| compound | symmetry | theory | remark | ΔH_f [eV atom⁻¹] |
|---|---|---|---|---|
| Sr2PtO4 | Cmmm | DFT (LDA) | doubtful: it includes the strain energy of another functional's geometry | -2.22 |
| Ti6PdAu | Pm-3 | MS2 | - | -0.36 |